Calculated properties

| Formula | Symmetry | Functional | Remark | Highest zone-center phonon [cm-1] |
|---|---|---|---|---|
| TiIrPt | P63/mmc | MACE-MPA-0 (machine-learned potential) | without LO-TO splitting | 266 |